DFT results

Calculations on a bilayer of SnSSe (Se-Sn-S from the bottom) on HfSe2 in AbC BaC stacking (sites lettered from the bottom, anions in capitals, strained to a common lattice) with HSE06-D3(BJ) on r2SCAN+rVV10 geometries (remark: not checked against measurements) yield an electrostatic potential offset between vacuum plateaus (top minus bottom) of -366.2 mV. With rev-vdW-DF2, we obtain for ZrSSe (S-Zr-Se from the top) on SnS2 halfway between AbC AbC and AbC BcA stacking (stacking listed bottom to top, anions in uppercase, layers strained to a common in-plane lattice constant) (remark: not checked against measurements) an electrostatic potential offset between vacuum plateaus (top minus bottom) of 62.3 mV. Calculations on an antiparallel bilayer of Bi2Se3 in AbCaB CbAcB stacking (stacking written from the bottom layer up, anion sites capitalized) with optB86b-vdW (remark: not checked against measurements) yield an electrostatic potential offset between vacuum plateaus (top minus bottom) of 24.2 mV, a rigid-layer shear (C) mode frequency of 12.1 cm⁻¹, an interlayer breathing mode of rigid layers of 19.8 cm⁻¹ and a V_top − V_bottom (mean electrostatic potential at each layer's atoms) of 18.8 mV. Calculations on a bilayer of H-WSeTe (Se-W-Te from the bottom) midway between AbA BaB and AbA CbC stacking (stacking written from the bottom layer up, anion sites capitalized) with rev-vdW-DF2 (remark: not checked against measurements) yield an electrostatic potential offset between vacuum plateaus (top minus bottom) of 1247.0 mV. Calculations on a parallel bilayer of MgBr2 on ZrSe2 midway between AbC AbC and AbC BcA stacking (sites lettered from the bottom, anions in capitals, strained to a common lattice) with rev-vdW-DF2 (remark: not checked against measurements) yield an electrostatic potential offset between vacuum plateaus (top minus bottom) of 124.5 mV. With rev-vdW-DF2, we obtain for AbBcA BaCcB-stacked bilayer Ga2Te3 (α-In2Se3 structure) with the tetrahedral sides facing outward (stacking written from the bottom layer up, anion sites capitalized) (remark: not checked against measurements; rough, as the gap is nearly or fully closed; a layer's own planes slip at some shifts, so it may keep its form only by symmetry) an electrostatic potential offset between vacuum plateaus (top minus bottom) of 14.6 mV, a rigid-layer shear (C) mode frequency of 12.4 cm⁻¹, an interlayer breathing mode of rigid layers of 20.5 cm⁻¹ and a V_top − V_bottom (mean electrostatic potential at each layer's atoms) of 5.5 mV. Calculations on a bilayer of α-In2Se3-type Al2Se3 (fourfold side down) in AbBcA AcCbA stacking (stacking written from the bottom layer up, anion sites capitalized) with HSE06-D3(BJ) on r2SCAN+rVV10 geometries (remark: not checked against measurements) yield an electrostatic potential offset between vacuum plateaus (top minus bottom) of -3900.5 mV.